formula  space group  system  method  remark  result
orthorhombic Ca₂Pt₄AuSn₃  C222, no. 21  -  r2SCAN meta-GGA  -  lattice constant a 5.863 Å; lattice constant b 5.868 Å; c-axis lattice parameter 12.34 Å
tetragonal BeAgVO₄  I-4, no. 82  neutral interstitial Be (Beᵢ), 35-site supercell  r2SCAN+D3(BJ)-ATM  -  total spin moment m_s of the cell 2 μ_B; largest local magnetic moment (spin contribution) 0.764 μ_B
monoclinic NpSeO₅  P2₁/m, no. 11  nanosheet, 2L  HISS  doubtful: the result may owe much to the strain of another method's geometry  calculated band-gap energy 4.40 eV
(001)-oriented monoclinic SnGe₅ surface  P2₁/m, no. 11  10.1 Å layer with hydrogen surface passivation  MS0  -  VBM depth below vacuum 4.59 eV
monoclinic Sc₆FeZn₅  C2/m, no. 12  Y substituting for Sc (Y(Sc)) (next to 1 Fe, 6 Sc and 7 Zn), sublattice concentration 1/12  HSE06 hybrid DFT  -  substitution energy 0.29 eV
beta-WP₂  -  Al substituting for W (Al(W)), sublattice concentration 1/12  r2SCAN meta-GGA  -  lattice constant a 3.208 Å; lattice constant b 11.19 Å; c-axis lattice parameter 4.983 Å; average distance from the impurity site to the 7 nearest atoms 2.555 Å; relative change in mean atomic volume 0.778 %
(100)-oriented monoclinic MgAg₃ZnGa surface  P2₁/m, no. 11  t_film = 14.8 Å  HSE06 hybrid DFT  -  work function 4.07 eV
monoclinic ScIn₂AlN₄  P2/m, no. 10  S substituting for N (S(N)) (next to 2 Al, 3 In and 1 Sc), sublattice concentration 1/16  DFT-LDA  doubtful: it includes the strain energy of another functional's geometry  substitution energy 1.71 eV
(110)-oriented tetragonal La₃Zn₂Al surface  P4/mmm, no. 123  t_film = 10.4 Å  BEEF-vdW  doubtful: it includes the strain energy of another functional's geometry  surface energy 0.84 J/m²
rhombohedral Y₃ScO  R-3m, no. 166  Cl substituting for O (Cl(O)), sublattice concentration 1/7  r2SCAN+rVV10  doubtful: it includes the strain energy of another functional's geometry  substitution energy 3.02 eV
(10-10)-oriented trigonal Fe₂Rh₃Cu surface  P-3m1, no. 164  t_film = 3.6 Å  HSE06 hybrid DFT  -  density of states N(E) averaged over approximately E_F ± 0.2 eV 0.427 states/eV per atom; spin polarization near E_F -49.95 %; largest local magnetic moment (spin contribution) 3.680 μ_B
orthorhombic Ru₅Pt₃  Cmm2, no. 35  neutral vacant Ru site (Va(Ru)) (next to 4 Pt and 8 Ru), 32-site supercell  r2SCAN meta-GGA  -  average outward displacement of the defect's nearest neighbors -0.004 Å; largest displacement of a host atom 0.073 Å
triclinic ordered Si₀.₇₅Ge₀.₂₅S₂  P1, no. 1  -  r2SCAN+D3(BJ)  -  B_0 18 GPa
VSbO5  C2/c  Bi substituting for Sb, 1 in 4  r2SCAN meta-GGA  -  calculated largest energy gap near the Fermi level 1.793 eV; calculated occupied-unoccupied gap 1.793 eV
TaSi2  P3212  Sc substituting for Ta, 1 in 9  HSE06 hybrid DFT  -  substitution energy 0.31 eV
monoclinic LiBa₂ReN₄  P2₁/m, no. 11  W substituting for Re (W(Re)), 25% W doping  GGA-PBEsol  -  total spin moment m_s of the cell 1 μ_B; largest local magnetic moment (spin contribution) 0.317 μ_B